DFT results

Calculations on ordered In0.625Ga0.375Te0.25Se0.25S0.5 (P3m1, trigonal) with LDA (remark: doubtful: it includes the strain energy of another functional's geometry) yield an energy of mixing from In4TeSeS2 and Ga4TeSeS2 in the P3m1 structure of 15.48 meV/atom.